At the RPBE level, InY$_3$N (Pm$\bar{3}$m, cubic) (compare: mixture) shows a RPBE equilibrium volume of 22.99 Å3/atom and a formation energy computed using the RPBE functional of -0.938 eV per atom.
At the DFT (r2SCAN) level, Rb2P2S6 (Immm) shows a ρ$_{calc}$ of 2.49 g cm⁻³, an energy above the convex hull of competing phases of -59 meV per atom and a cohesive energy per atom of 3.42 eV per atom.
According to DFT (r2SCAN), MnCrSb$_2$ (P$\bar{3}$m1, trigonal) has a ρ$_{calc}$ of 6.71 g cm⁻³, an energy above the convex hull of competing phases of 5 meV per atom, a cohesive energy per atom of 3.14 eV per atom and an electronic density of states at the Fermi level N(E$_F$) of 0.36 per eV per atom.
According to hybrid DFT (HSE06), SrPaCl6 (R-3) has a computed E$_{gap}$ of 3.4 eV.
According to hybrid DFT (HSE06), InP has an enthalpy of formation of -0.3 eV per atom. In experiments on it, the formation enthalpy is -88.7 kJ/mol (298 K).
At the hybrid DFT (HSE06) level, MgSrBaTeO$_6$ (F$\bar{4}$3m, cubic) shows a computed E$_{gap}$ of 4.2 eV.
According to r²SCAN+rVV10, phenakite (Be$_2$SiO$_4$) (remark: without LO-TO splitting) has a highest Γ-point phonon frequency of 1035 cm-1.
According to DFT (r2SCAN), Mn$_2$Nd$_2$BaO$_7$ (I4/mmm, tetragonal) has a bulk modulus of 164 GPa.
At the hybrid DFT (HSE06) level, Ti$_7$Fe$_{13}$O$_{30}$ (P1, triclinic) shows a computed E$_{gap}$ of 0.7 eV.
At the DFT (r2SCAN) level, AlZnSbTe (R3m, rhombohedral) shows a bulk modulus of 52 GPa.
At the DFT (r2SCAN) level, the (112) surface of ScNiGa5 (P4/mmm) (no spin) shows a work function φ of 4.5 eV.
At the hybrid DFT (HSE06) level, CdCu$_2$GeTe$_2$S$_2$ (C2, monoclinic) shows a computed E$_{gap}$ of 1.1 eV.
According to DFT (r2SCAN), the (001) face of Al$_{11}$Mn$_4$ (P$\bar{1}$, triclinic) has an E$_{surf}$ of 1.4 J m-2.
According to hybrid DFT (HSE06), Zn$_3$Te$_2$S (P3m1, trigonal) has a computed E$_{gap}$ of 1.4 eV.
At the DFT (r2SCAN) level, Sn$_4$Ni$_8$Gd$_3$ (P6$_3$mc, hexagonal) shows a ρ$_{calc}$ of 9.28 g cm⁻³, an energy above the convex hull of competing phases of 3 meV per atom, a cohesive energy per atom of 4.60 eV per atom and an electronic density of states at the Fermi level N(E$_F$) of 0.85 per eV per atom.
According to DFT (r2SCAN), Fe$_6$Ge$_2$B (P$\bar{6}$2m, hexagonal) has a shear modulus G of 86 GPa and an E of 222 GPa.